Compound & Space group & System & Functional & Remark & Result \\
\hline
In6Se5S & Cm & - & PBE+D3(BJ) & - & lattice constant a 16.70 angstrom; cell length b 4.013 angstrom; cell length c 12.42 angstrom; density 5.362 g cm⁻³; mean nearest-neighbor separation 2.629 angstrom; conventional unit cell angle β 123.8 deg \\
zinc-blende ScN(110) surface & - & 5.1 Å thick film & DFT-PBEsol & - & E$_{vac}$ − E$_{VBM}$ 3.48 eV \\
TiSi$_2$O$_6$(001) surface & C2/c, No. 15 & 5.0 Å thick film & DFT-PBEsol & doubtful: it includes the strain energy of another functional's geometry & specific surface energy 2.05 J m-2 \\
Sb$_2$Se$_2$Te & - & neutral Te-on-Sb antisite (next to 3 Se and 3 Te) in a sheet, 35-atom supercell, elemental reference states & PET-OMAD-S (machine-learned potential) & - & energy of formation 0.83 eV \\
monoclinic ordered GeS0.25Se0.25Te0.5 & #6 & 2D slab, thickness of 2 layers & DFT (LDA) & - & calculated lowest direct bandgap 0.378 eV \\
SnMg$_{2}$PCl$_{3}$ & P4/mmm & P-site Si, 1-in-4 replacement & MACE-MPA-0 (machine-learned potential) & - & substitution energy 1.55 eV \\
In$_3$PAsSb(11-20) surface & P3m1, No. 156 & 6.5 Å thick film & SevenNet-0 (machine-learned potential) & - & specific surface energy 0.37 J m-2 \\
K2PdF6 & Fm-3m & - & DFT-PBEsol & - & ⟨ε$_∞$⟩ 2.377; long-wavelength refractive index n$_∞$ averaged over polarisation directions 1.542; Δn (n$_e$ − n$_o$) 0.000 \\